Calculated properties

According to ωB97M-V/SMD//B3LYP-D4, the third transition state (TS3) in the aqueous H2O2 oxidation of the Ge-Si bond of the Ge(SiH3)(OH)2-SiH3 cluster model of SiGe (no further explicit waters, etchant at 1 mol/L, multistep oxidation; at this point: Ge-Si breaks) has a bond order (Wiberg) of the Ge–Si linkage to the departing fragment of 0.68, an IAO partial charge of the central Ge of 0.69 e and a net atomic charge of the leaving Si from IAO population analysis of 0.71 e.
According to ωB97M-V/SMD//B3LYP-D4, the first intermediate in the aqueous oxidation of the Ge-Si bond of GeH(SiH3)(OH)-SiH3 (a cluster model of SiGe) by H2O2 with F⁻ (3 further explicit waters, etchant at 1 mol/L, its parts already together, multistep oxidation; at this point: with the bond whole) has a bond order (Wiberg) of the Ge–Si linkage to the departing fragment of 0.86, an IAO partial charge of the central Ge of 0.38 e and a net atomic charge of the leaving Si from IAO population analysis of 0.61 e.
According to ωB97M-V/SMD//B3LYP-D4, the intermediate in the aqueous oxidation of the Ge-Si bond of Ge(OH)-Si at a corner of a ten-atom cage cut from silicon and capped with H, as on a (111) face, with Si elsewhere (a cluster model of SiGe) by HO2⁻ (3 further explicit waters, etchant at 1 mol/L, multistep oxidation; at this point: with the bond whole) has a bond order (Wiberg) of the Ge–Si linkage to the departing fragment of 0.89, an IAO partial charge of the central Ge of 0.25 e and a net atomic charge of the leaving Si from IAO population analysis of 0.58 e.
At the ωB97M-V/SMD//B3LYP-D4 level, the first transition state in the aqueous oxidation of the Ge-Si bond of Ge(OH)-Si at a corner of a ten-atom cage cut from silicon and capped with H, as on a (111) face, with Si elsewhere (a cluster model of SiGe) by peracetic acid (3 further explicit waters, etchant at 1 mol/L, multistep oxidation; at this point: Si-O forms) shows a bond order (Wiberg) of the Ge–Si linkage to the departing fragment of 0.95, an IAO partial charge of the central Ge of 0.28 e and a net atomic charge of the leaving Si from IAO population analysis of 0.37 e.